DFT results

Ag (Fm-3m), Cu-In pair (Cu on Ag's site and In on Ag's site), 108-site supercell, 4.13 Å apart, on lattice sites 4.11 Å apart, sharing 4 host neighbours
functional: r²SCAN
shortest In-Ag distance: 2.92 Å
displacement of In off the lattice site: 0.00 Å